First-principles data

According to rev-vdW-DF2, an ordered monolayer of the carboxylic acid C7HF5O2 (R-COOH → RCOO* + ½ H2, R = pentafluorophenyl) on bare (111)-oriented aluminum surface (4.15 molecules/nm², 2 per cell) (remark: this kind of calculation missed its lab check) has a monolayer thickness (from the uncoated surface's top atom to the molecules', not counting H) of 8.3 Å.
According to rev-vdW-DF2, an ordered monolayer of the carboxylic acid C8H8O2 (R-COOH → RCOO* + H*, R = benzyl, H* on a surface anion) on bare GaN(10-10) (4.06 molecules per nm², 2 per cell) (remark: this kind of calculation missed its lab check) has a monolayer thickness (from the uncoated surface's top atom to the molecules', not counting H) of 6.9 Å.
At the rev-vdW-DF2 level, an ordered monolayer of the carboxylic acid C12H24O3 (R-COOH → RCOO* + ½ H2, R = 11-hydroxyundecyl) on clean RuAl(110) (3.99 molecules/nm², 1 per cell) (remark: this kind of calculation missed its lab check; r2SCAN+rVV10's magnetism here may be an artefact) shows a monolayer thickness (from the uncoated surface's top atom to the molecules', not counting H) of 13.2 Å.
According to rev-vdW-DF2, an ordered monolayer of the carboxylic acid C3H6O2 (R-COOH → RCOO* + ½ H2, R = ethyl) on bare (111)-oriented silver surface (5.56 molecules/nm², 2 per cell) (remark: this kind of calculation missed its lab check) has a monolayer thickness (from the uncoated surface's top atom to the molecules', not counting H) of 4.4 Å.
At the rev-vdW-DF2 level, an ordered monolayer of C6H6O (R-OH → RO* + ½ H2, R = phenyl) on bare (100)-oriented copper surface (4.51 molecules/nm², 2 per cell) (remark: this kind of calculation missed its lab check) shows a monolayer thickness (from the uncoated surface's top atom to the molecules', not counting H) of 5.2 Å.
At the rev-vdW-DF2 level, an ordered monolayer of the carboxylic acid C12H24O3 (R-COOH → RCOO* + ½ H2, R = 11-hydroxyundecyl) on clean NiAl(110) (4.33 molecules/nm², 1 per cell) (remark: this kind of calculation missed its lab check) shows a monolayer thickness (from the uncoated surface's top atom to the molecules', not counting H) of 14.3 Å.
According to rev-vdW-DF2, an ordered monolayer of C6H6O (R-OH → RO* + ½ H2, R = phenyl) on bare (111)-oriented iridium surface (5.24 molecules/nm², 2 per cell) (remark: this kind of calculation missed its lab check) has a monolayer thickness (from the uncoated surface's top atom to the molecules', not counting H) of 5.4 Å.
At the rev-vdW-DF2 level, an ordered monolayer of the phosphonic acid C4H11O3P (R-PO(OH)2 → RPO3* + H2, R = butyl) on bare (111)-oriented platinum surface (4.28 molecules/nm², 2 per cell) (remark: this kind of calculation missed its lab check) shows a monolayer thickness (from the uncoated surface's top atom to the molecules', not counting H) of 7.0 Å.
At the rev-vdW-DF2 level, an ordered monolayer of the thiol C8H18S (R-SH → RS* + ½ H2, R = octyl) on bare Re(0001) (3.81 molecules per nm², 1 per cell) (remark: this kind of calculation missed its lab check) shows a monolayer thickness (from the uncoated surface's top atom to the molecules', not counting H) of 8.9 Å.
According to rev-vdW-DF2, an ordered monolayer of the alkyne C12H5F17 (C-H* + R-C≡CH → C-CH=CHR*, R = 1H,1H,2H,2H-perfluorodecyl) on H-terminated diamond(111), with one H on each top C atom (2.61 molecules/nm², 1 per cell) (remark: this kind of calculation missed its lab check) has a monolayer thickness (from the uncoated surface's top atom to the molecules', not counting H) of 12.6 Å.